Computed values

Task: estimate the r²SCAN on r²SCAN+rVV10 geometries result for a surface Pt atom (bonded to 9 Pt, and to C of the adsorbate; 0.1 Å above the adsorbate-free surface's top heavy atom) beside the adsorbed product of the step RuCp2 → C10H9Ru* + H* (RuCp2 dissociates at a C-H bond of a ring) on bare Pt(111) (coverage 0.94 per nm²) (remark: the program warned about the relaxation's electronic state; the product may have lower forms).
Answer: Pt Bader charge (ground state) 0.08 e and QTAIM charge of Pt in the presence of the core hole, including the hole's charge 0.10 e